Simulation summary

formula  space group  case  method  binding energy (positive if they attract) (Fermi level at mid-gap) [eV]  binding energy (positive if they attract) (Fermi level at the conduction band's bottom) [eV]
monoclinic HfO2  P21/c  Ba on Hf's site next to Ta on Hf's site  HSE06  0.66  -0.20